Simulation summary

Compound & Space group & Method & Remark & Formation energy from the elements [eV atom⁻¹] \\
\hline
PrMnCo8Ge2 & I41/amd & PBE & - & -0.15 \\
ordered KCl0.8Br0.2 & R-3m & PBEsol & - & -1.98 \\
GeSc4Te7 & P-3m1 & PBEsol & doubtful: it includes the strain energy of another functional's geometry & -0.98 \\
AlGaIn2Sb4 & Cm & WC & doubtful: it includes the strain energy of another functional's geometry & -0.09 \\
AgInSTe & I212121 & r2SCAN & doubtful: it includes the strain energy of another functional's geometry & -0.44 \\
AgAlAu & R3m & PET-OMAD-S (machine-learned potential) & - & -0.16 \\
Au3In2Sn & C2/m & PBEsol & - & -0.10 \\
Pb2FeBiO6 & Fm-3m & PBEsol & not the ground state & -1.10 \\
Ta3RuC2 & P63/mmc & AM05 & - & -0.49 \\
CrMn3Zn4 & P4/mmm & PBE & not the ground state; doubtful: it includes the strain energy of another functional's geometry & 0.09 \\
Ge4Ir2NiPd & Pm & vdW-DF-cx & - & -0.31 \\
Sb3ScSe2Te4 & R3m & PBE+D3(BJ) & - & -0.42 \\